Task: estimate the GFN1-xTB (tight binding) result for Si₂CGe in P3m1.
Answer: electronic density of states near the Fermi level (within about 0.2 eV) 0.059 states/eV per atom

Task: estimate the BLYP result for L12 PtCu₃.
Answer: electronic density of states near the Fermi level (within about 0.2 eV) 0.432 states/eV per atom and Fermi velocity averaged over the Fermi surface 6.173 10⁵ m/s